Computed values

Calculations on P substituting on the Al site at the (211) twin interface in the θ phase CuAl2 (substituting on the most compressed Al site, one solute atom per 0.74 nm²) with r2SCAN (remark: not checked against measurements) yield a segregation energy from substitutional solution in the CuAl2 bulk (negative when the solute is bound) of -0.12 eV.